Formula, Functional, Remark, Activation barrier relative to the adsorbed reactant [eV]
the reaction TiCpNCl* → TiCpN* + Cl* on N/Ti-terminated TiN(100), rev-vdW-DF2, this method missed its lab check, 1.19